Q: What does TM give for hexagonal Mg2RuAl (P63/mmc)?
A: The atomic volume is 17.3 A^3/atom.